First-principles data

We ran ωB97M-V//ωB97X-D3(BJ) on gas-phase fragmentation of the HfCl3(OH)⁻ anion to Cl⁻ and neutral HfCl2(OH) (remark: not checked against measurements) and found that its dissociation energy (T = 0 K) is 2.36 eV.
We ran harmonic transition-state theory on optB88-vdW//rev-vdW-DF2 on the reaction MoO* → Mo* + O* on Si-terminated hexagonal MoSi2(10-11) (remark: the same calculation in rev-vdW-DF2 missed its lab check on barriers; the saddle has no imaginary mode on a rigid slab; the barrier may be far too high, as the path may not begin at the reactant's lowest pose) and found that its 200 °C forward rate constant, log10(k/s⁻¹) is 2.9, its 300 °C forward rate constant, log10(k/s⁻¹) is 4.6, its 400 °C forward rate constant, log10(k/s⁻¹) is 5.8 and its log10 of the reverse rate coefficient in s⁻¹ per surface site at 300 °C, for unit coverages of the reacting species is 8.6.
When scission of SiClI3* into SiI3* and Cl* on the (011) face of PtSi terminated by Si (axes b < a < c) is calculated with r2SCAN+rVV10//rev-vdW-DF2 (remark: the same calculation in rev-vdW-DF2 missed its lab check; a pose with a barely broken bond is lower; the path may rise further; it probably has a faster way to split; only an estimate, as no saddle converged), the forward activation barrier from the adsorbed reactant is 0.04 eV.
When a surface Ir atom (bonded to 9 Ir, and to Cl of the adsorbate; level with the adsorbate-free surface's top heavy atom; one of 6 alike) beside reacted SOCl2 (split into OS (on Ir) and 2 × Cl (on Ir)) on bare Ir(111) (coverage 0.98 per nm²) is calculated with PBEsol ΔSCF on r2SCAN+rVV10 geometries (remark: other products may be lower), the Ir 4f7/2 core-electron binding energy (CEBE) from EF on a scale anchored to one measured line is 60.46 eV and the Ir 4f7/2 binding energy shift relative to the substrate peak is -0.35 eV.
When Cr_Nb in ferroelectric lithium metaniobate is calculated with r²SCAN, the nearest-neighbour Cr–O distance, charge state +1 is 1.66 Å, the magnitude of the Cr displacement from its lattice site for defect charge +1 is 0.07 Å, the nearest-neighbour Cr–O distance, charge state 0 is 1.66 Å, the magnitude of the Cr displacement from its lattice site for defect charge 0 is 0.05 Å, the nearest-neighbour Cr–O distance, charge state -2 is 1.95 Å and the magnitude of the Cr displacement from its lattice site for defect charge -2 is 0.12 Å.
We ran HSE06 on r2SCAN geometries on a Zn atom (bonded to 4 O; 2.65 Å from the defect) at an O vacancy holding two H (charge +2; as one H on metal and a hydroxyl; the missing O was bonded to 2 In, 1 Ga and 1 Zn; nearest metals Ga at 1.7 Å, Zn at 2.0 Å, In at 2.6 Å, In at 2.9 Å and Ga at 3.1 Å) in a-InGaZnO4 at a low density of 5.53 g/cm³ (remark: such values missed their lab check; a learned potential made the glass) and found that its ⁶⁷Zn C_Q is 20.9 MHz.
We ran r2SCAN+SOC on Co2Si2Y (I4/mmm) (after r2SCAN structural relaxation) and found that its resistivity–mean free path product for transport along a, constant-λ approximation is 18.4 ×10⁻¹⁶ Ω m², its resistivity–mean free path product for transport along c, constant-λ approximation is 10.9 ×10⁻¹⁶ Ω m² and its ρ0λ from the directionally averaged conductivity in the constant-mean-free-path approximation is 14.9 ×10⁻¹⁶ Ω m².
We ran scalar-relativistic r2SCAN on a neutral He atom interacting with a neutral Ge atom in vacuum (lowest-energy electronic solution found, vs. two non-interacting atoms) (remark: not checked against measurements) and found that its energy relative to the separated atoms at R = 1.3 Å is 3.306 eV, its energy relative to the separated atoms at R = 1.4 Å is 2.195 eV, its energy relative to the separated atoms at R = 1.5 Å is 1.476 eV, its energy relative to the separated atoms at R = 1.6 Å is 1.003 eV, its energy relative to the separated atoms at R = 1.8 Å is 0.470 eV and its energy relative to the separated atoms at R = 2 Å is 0.219 eV.